Simulation summary

With r2SCAN+rVV10 with HSE06 band edges, we obtain for Hg vacancy in Cu2HgSnTe4 (I-42m) (in the growth that favours it most) (remark: further charges may be stable) a formation energy with Fermi level in mid gap of 0.96 eV.